Calculated properties

We ran r2SCAN meta-GGA on Mn4FeGa [C2/m] and found that its 4p-projected electron count per Ga site in the occupied bands is 2.9 and its mean energy of the filled gallium 4p states measured from the Fermi level is -3.58 eV.
When Li2MgTi9O20 [Pm] is calculated with r2SCAN meta-GGA, the avg. Bader charge (Li) is 0.91 e, the avg. Bader charge (Mg) is 1.77 e, the avg. Bader charge (Ti) is 2.34 e and the avg. Bader charge (O) is -1.23 e.